First-principles data

r2SCAN+rVV10 gives a top Al atom (originally bonded to 4 F and 2 O) carrying 1 Cl (the surface has 1 F fewer) on a-AlOF (restructured surface, 1.39 nm² supercell) (remark: one site of one small amorphous model) a Bader charge of the Al atom of 2.60 e, a displacement of the Al atom toward the vacuum of 0.01 angstrom, a d_min(Al–surface) of 1.83 angstrom and a number of bonds still linking the Al atom to the surface of 5.
r2SCAN+rVV10 gives a top Al atom (originally bonded to 3 O and 3 F) carrying 3 OCH3 (the surface has 3 F fewer) on (0001) surface of fluorinated α-Al2O3, 15.3 F atoms/nm² (periodic surface cell, 1.37 nm² in area) (remark: a state may be metastable) a Bader charge of the Al atom of 2.60 e, a total Bader charge of the ligands of -2.54 e, a displacement of the Al atom toward the vacuum of 0.11 angstrom, a d_min(Al–surface) of 1.97 angstrom and a number of bonds still linking the Al atom to the surface of 3.